Calculated properties

amorphous InGaZnO4 (cooled at 3 K/ps), O atom (bonded to 2 Ga and 1 Zn; 2.64 Å from the defect) at an O vacancy holding one H (charge -1; as H on metal; the missing O was bonded to 2 In and 1 Ga; nearest metals Ga at 1.5 Å, In at 1.8 Å, In at 2.3 Å, Zn at 3.1 Å and Zn at 3.2 Å) by HSE06 on r2SCAN geometries (remark: such values missed their lab check; a learned potential made the glass; it may ionize in a larger cell; metals trap two of the electrons, and in HSE06 such forms are almost never as stable as charge +1) -> quadrupole coupling C_Q of ¹⁷O 5.58 MHz
Si(OEt)4 adsorbed on bare Ru(0001), non-dissociative adsorption, θ = 0.99 nm⁻² by rev-vdW-DF2 -> shortest bond from adsorbate O to surface Ru 2.32 Å